r²SCAN+rVV10 predicts that Cu2CrS4 in I-42m (at 600 K) has an upper cut-off frequency enclosing 50% of the integrated spectral thermal conductivity κ(ω) for 100 nm grains of 67 cm-1 and an upper cut-off frequency enclosing 90% of the integrated spectral thermal conductivity κ(ω) for 100 nm grains of 154 cm-1.

r²SCAN predicts that cubic ZrOSe in No. 198 (temp. 300 K) has an upper cut-off frequency enclosing 50% of the integrated spectral thermal conductivity κ(ω) for 100 nm grains of 81 cm-1 and an upper cut-off frequency enclosing 90% of the integrated spectral thermal conductivity κ(ω) for 100 nm grains of 168 cm-1.

r²SCAN predicts that PbZrS3 in Pnma (at 300 K) has an upper cut-off frequency enclosing 50% of the integrated spectral thermal conductivity κ(ω) for 100 nm grains of 56 cm-1 and an upper cut-off frequency enclosing 90% of the integrated spectral thermal conductivity κ(ω) for 100 nm grains of 148 cm-1.

r²SCAN+U gives tetragonal MnFeSbO6 in No. 102 (temp. 600 K) an upper cut-off frequency enclosing 50% of the integrated spectral thermal conductivity κ(ω) for 100 nm grains of 114 cm-1 and an upper cut-off frequency enclosing 90% of the integrated spectral thermal conductivity κ(ω) for 100 nm grains of 286 cm-1.

r²SCAN gives triclinic CaRuO4 in No. 2 (temp. 300 K) an upper cut-off frequency enclosing 50% of the integrated spectral thermal conductivity κ(ω) for 100 nm grains of 77 cm-1 and an upper cut-off frequency enclosing 90% of the integrated spectral thermal conductivity κ(ω) for 100 nm grains of 244 cm-1.

r²SCAN gives c-zirconium(IV) nitride (temp. 600 K) an upper cut-off frequency enclosing 50% of the integrated spectral thermal conductivity κ(ω) for 100 nm grains of 127 cm-1 and an upper cut-off frequency enclosing 90% of the integrated spectral thermal conductivity κ(ω) for 100 nm grains of 383 cm-1.

r²SCAN+U+rVV10 predicts that K2Ni(CO3)2·4H2O in P21/c (at 300 K) has an upper cut-off frequency enclosing 50% of the integrated spectral thermal conductivity κ(ω) for 100 nm grains of 48 cm-1 and an upper cut-off frequency enclosing 90% of the integrated spectral thermal conductivity κ(ω) for 100 nm grains of 159 cm-1.

r²SCAN gives triclinic CuZn2(PO4)2 in No. 2 (temp. 300 K) an upper cut-off frequency enclosing 50% of the integrated spectral thermal conductivity κ(ω) for 100 nm grains of 80 cm-1 and an upper cut-off frequency enclosing 90% of the integrated spectral thermal conductivity κ(ω) for 100 nm grains of 191 cm-1.

r²SCAN gives triclinic strontium metasilicate in No. 2 (temp. 300 K) an upper cut-off frequency enclosing 50% of the integrated spectral thermal conductivity κ(ω) for 100 nm grains of 54 cm-1 and an upper cut-off frequency enclosing 90% of the integrated spectral thermal conductivity κ(ω) for 100 nm grains of 171 cm-1.

r²SCAN gives monoclinic lithium monophosphide in No. 14 (temp. 300 K) an upper cut-off frequency enclosing 50% of the integrated spectral thermal conductivity κ(ω) for 100 nm grains of 79 cm-1 and an upper cut-off frequency enclosing 90% of the integrated spectral thermal conductivity κ(ω) for 100 nm grains of 178 cm-1.

r²SCAN predicts that hexagonal K3HoSi2O7 in No. 193 (temp. 300 K) has an upper cut-off frequency enclosing 50% of the integrated spectral thermal conductivity κ(ω) for 100 nm grains of 52 cm-1 and an upper cut-off frequency enclosing 90% of the integrated spectral thermal conductivity κ(ω) for 100 nm grains of 291 cm-1.

r²SCAN gives orthorhombic Ga2GeO4 in No. 40 (temp. 300 K) an upper cut-off frequency enclosing 50% of the integrated spectral thermal conductivity κ(ω) for 100 nm grains of 56 cm-1 and an upper cut-off frequency enclosing 90% of the integrated spectral thermal conductivity κ(ω) for 100 nm grains of 165 cm-1.